Simulation summary

| Formula | Space group | Case | Method | Result |
|---|---|---|---|---|
| Ti3Mo2Al intermetallic | P4/mmm, No. 123 | - | r2SCAN | a-axis lattice constant 3.228 Å; c 9.214 Å |
| Mg3Pd4Al2 intermetallic | P-3m1, No. 164 | substitutional Cd impurity at the Pd site (Cd_Pd) (8-fold site), 1 of 16 replaced | r2SCAN | a-axis lattice constant 4.392 Å; c 8.408 Å; mean dopant–neighbour distance over the 8 closest atoms 2.774 Å; ΔV/V (per-atom volumes) 1.429 % |